Simulation summary

Compound	Symmetry	System	Method	Remark	Result
anatase TiO2(001) hydroxylated to 4.7 terminal OH groups/nm²	-	surface Ti atom (bonded to 4 O, and to 2 F of the adsorbate; 1.7 Å below the adsorbate-free surface's top heavy atom) beside reacted NF3 (split into NO (with O from the slab, with no bond to the surface) and 3 × F (on Ti)), at a coverage of 0.78/nm²	PBEsol ΔSCF on r2SCAN+rVV10 geometries	its lab check passed, but had no case like this; the real surface's full reconstruction is left out; its calibration, in a metal, may not carry over; other products may be lower; less sure, as electrons probably drifted into a level that the hole pulls down; less sure for a transition metal in a compound	core-level Ti 2p3/2 binding energy (from the vacuum level of the adsorbate-free surface, calibrated to one measured line) 463.47 eV
bare Re(0001)	-	ordered monolayer of the amine C6H7N (R-NH2 → RNH2*, R = phenyl), 5.08 molecules per nm², 2 per cell	rev-vdW-DF2	this kind of calculation missed its lab check; not every molecule is bonded to the surface	monolayer thickness (from the uncoated surface's top atom to the molecules', not counting H) 6.3 Å
O vacancy near the amorphous Al2O3/amorphous SiO2 interface	-	at a depth of 2.6 Å in amorphous Al2O3 from interface 1	HISS	one site in one model; the same calculation in HSE06 missed its lab check	transition level above valence band of amorphous Al2O3 (+1/0) 4.68 eV
attack of aqueous F⁻, accompanied by NH4⁺, that breaks the Si–Si bond of the Si cluster model SiF3-SiH3	-	microsolvated by 3 additional H2O, c(preassociated etchant) = 1 mol/L, associative path	PBE0-D3(BJ)/SMD//B3LYP-D4	this method missed its lab check; in ωB97M-V/SMD it lies below a neighboring minimum, so is no barrier from that side	Gibbs energy of the fourth transition state relative to the separated reactants (2 H transfers, 25 °C) 37.3 kJ/mol
MgAl2O4 glass	-	reaction Mg-O + HF → Mg-F + H-O of one molecule with one Mg-O bond, at one 1.96 Å bond picked for a low transition state, with the attacked Mg bonded to 5 O, and the leaving O to 2 Al and 1 Mg at angles of 109° and 133° to the bond, at the transition state	r2SCAN+rVV10	a learned potential made the glass; other bonds change too; the attacked bond doesn't fully break	Bader charge of the attacked Mg 1.70 e; Bader charge of the leaving O -1.60 e; Bader charge of the molecule's F -0.83 e; Bader charge of the transferred H 0.70 e
amorphous oxide of In and Ga in the atomic ratio 1:5	-	O atom (bonded to 3 Ga at 1.84 to 1.91 Å), defect-free, melt-quenched sample 4	LAK on r2SCAN geometries	such values missed their lab check; a learned potential made the glass	quadrupole coupling C_Q of ¹⁷O 5.64 MHz
Ta3N5 glass	-	reaction Ta-N + NH3 → Ta-NH2 + H-N of one molecule with one Ta-N bond, one bond chosen for a low-lying TS, d(Ta–N) = 1.97 Å, ∠Ta–N–Ta = 100° and 135° from this bond, 5 N on the attacked Ta, 3 Ta on the leaving N	r2SCAN+rVV10	this method missed its lab check on reaction energies; a learned potential made the glass; other bonds change too; the search is unsure in glasses with a metal; the attacked bond doesn't fully break	free energy of reaction (each gas at 1 bar, 25 °C) 0.35 eV; free energy of reaction (each gas at 1 bar, 400 °C) 1.01 eV; free energy of reaction (each gas at 1 bar, 900 °C) 1.86 eV
4L GaSe (AbbA/BaaB/AccA/CaaC)	-	sites labeled bottom to top, uppercase for anions and lowercase for cations	DFT-LDA	not checked against measurements	valence band maximum relative to the vacuum above -5.357 eV; conduction band minimum relative to the vacuum above -4.149 eV
amorphous oxide of Ga and Zn in the atomic ratio 1:1	-	O atom (bonded to 2 Ga and 1 Zn; 2.86 Å from the defect) at an O vacancy holding one H (charge -1; as H on metal; the missing O was bonded to 2 Ga and 1 Zn; nearest metals Ga at 1.2 Å, Ga at 1.7 Å, Zn at 2.7 Å, Ga at 3.5 Å and Zn at 3.6 Å)	r2SCAN meta-GGA	not checked against measurements; a learned potential made the glass; metals trap two of the electrons; without the cell's charged background, about 0.2 eV higher per unit of positive charge; with the core hole its sign may differ	initial-state O 1s binding-energy shift (relative to its element's mean in the defect-free film) -0.32 eV; initial-state O 1s binding-energy shift (relative to the same atom without the defect) 0.20 eV
monoclinic Ga2O3	-	Ga vacancy neighboring S incorporated on the O sublattice (V_Ga–S_O), mean bond lengths 1.84 Å to the 4 O neighbours of the Ga site and 1.87 Å to the 3 Ga neighbours of the O site, net magnetization 1 μB at charge 0 and 0 μB at charge -1	HISS + one-dimensional multiphonon theory with HSE06 coupling	the same atoms are lower as another defect; such values missed their lab check badly, and real capture can be far faster	direct multiphonon capture cross-section at 300 K (electron capture at charge 0) 1e-16 cm²
cyclo[CH(O)CH2CH2CHCHCH2CH2CH]* → cyclo[CCH(O)CH2CH2CHCHCH2CH2]* + H* on Rh(100)	-	-	RPBE//rev-vdW-DF2	-	activation barrier from the adsorbed reactant 0.12 eV
adsorbate-free NiAl(110)	-	ordered monolayer of the carboxylic acid C12H25NO2 (R-COOH → RCOO* + ½ H2, R = 11-aminoundecyl)	rev-vdW-DF2	not checked against measurements; a small difference, which magnifies errors	reaction energy per added molecule (on going from 3.46 to 4.33 per nm², negative if favourable) -3.0 eV
wurtzite GaN	P63mc	Ca on Ga's site next to interstitial F, charge -1, C1 symmetry, atom: the defect's F, with 3 Ga, 1 Ca and 4 N as neighbours	r2SCAN meta-GGA	-	on-site force constant (stiffest axis, with all other atoms held) 14.4 eV/Å²; on-site force constant (middle axis, with all other atoms held) 13.2 eV/Å²; on-site force constant (softest axis, with all other atoms held) 9.19 eV/Å²
free-standing (100) nanosheet of β-Ga2O3 (C2/m) containing 6 layers of cations	-	indexed on a 12.2 × 3.0 × 5.8 Å cell, 2×1 cell, bare, doped with 1 Sn for Ga and 1 N for O per 35 Å² cell, dopants in the second cation layer	one-shot HSE06 on r2SCAN+rVV10 orbitals and geometries	the same calculation in r2SCAN+rVV10 missed its lab check	segregation energy from the film's middle (negative if favorable) -0.098 eV per Sn
substitutional N on the O site plus added H near the a-SiO2/a-InGaZnO4 heterointerface (interface model 2)	-	at a depth of 3.5 Å in amorphous InGaZnO4 from interface 2	HSE06 hybrid DFT	one site in one model; the passivant doesn't stay bonded at the defect; its depth differs with its charge; this method missed its lab check	isotropic N-14 hyperfine coupling of the atom with the most spin (charge state +4) 16.0 MHz
amorphous In-Ga oxide (In:Ga = 1:2)	-	In atom (bonded to 5 O; 2.99 Å from the defect) at an O vacancy with two H 3.5 and 4.1 Å away (charge 0; as two H on metals; the missing O was bonded to 1 In and 2 Ga; the metals nearest to the vacant site are Ga at 2.0 Å, In at 2.0 Å, Ga at 2.3 Å, In at 3.0 Å and In at 3.5 Å)	HSE06 on r2SCAN geometries	such values missed their lab check, which had only other elements; a learned potential made the glass	quadrupole coupling C_Q of ¹¹⁵In 291 MHz